{"compound": "reaction Ni(iPr-dad)* → Ni(CH3CH(CH3)NCHCHNC(CH3)CH3)* + H* on Ni/Si-terminated NiSi(010) (axes b < a < c)", "system": "iPr-dad: 1,4-diisopropyl-1,4-diazabutadiene", "method": "harmonic transition-state theory on rev-vdW-DF2", "remark": "this method missed its lab check on barriers", "log10 kb (s⁻¹ per site, unit coverages) at 300 °C": 5.9}